crystal, space group, case, method, remark, result
monoclinic HfTi3C2N2, No. 12, -, r2SCAN meta-GGA, -, mean atomic volume 10.4 Å³/atom
tetragonal K5AuO2Te, No. 123, "neutral point defect V_K (10-fold site), relative to the pure elements, supercell of 36 atoms", r2SCAN meta-GGA, -, energy of formation 2.50 eV
monoclinic SnSSe, No. 10, "sheet, layer count 1", HSE06+D3, -, ionization potential 6.76 eV
monoclinic Hf3GeO8, No. 10, "point defect Y_Hf (site 1 of 2), 1-in-6 replacement", HSE06 hybrid DFT, -, unit-cell edge length a 4.735 Å; length of lattice vector b 3.200 Å; lattice constant c 9.602 Å; avg. dopant–NN distance (6 neighbors) 2.227 Å; atomic volume change ΔΩ/Ω_0 3.104 %
Ag3AuSn, Cm, -, PET-OMat-S (machine-learned potential), -, θ_D from the mean sound velocity 153.3 K
monoclinic Hf3BSe3, No. 11, "neutral point defect V_B, relative to the pure elements, supercell of 28 atoms", HSE06 hybrid DFT, doubtful: it includes the strain energy of another functional's geometry, energy of formation 2.87 eV
tetragonal Mn4RhCo3(100), No. 139, t_film = 8.1 Å, GGA-PBEsol, -, electron work function 4.76 eV
Ag5Al3, -, "(100) film, about 9 Å thick ({103} on the underlying tetragonal axes), with Cu for the outermost Ag", HSE12, -, electron work function 4.35 eV